DFT results

[OFR2] orthorhombic zirconium titanium vanadium silicide (Zr3Ti3V4Si6) [Amm2, #38], neutral vanadium self-interstitial, 32-atom cell, from the pure elements (remark: doubtful: it includes the strain energy of another functional's geometry): formation energy = 2.28 eV